First-principles data

rock-salt MgO, substitutional boron impurity at the magnesium site (B_Mg), charge 0, spin 1/2, about C3v symmetry, nucleus: Mg with 6 O at 2.03 to 2.12 Å and 1 B at 2.53 Å, 2.53 Å from the atom with the most spin, mean of 3 alike
functional: DFT-HSE06
²⁵Mg NQCC: -1.64 MHz
electric field gradient asymmetry parameter: 0.71
local spin population from Voronoi analysis: 0.006 electrons
site-projected net spin of s character (PAW sphere): 0.001 electrons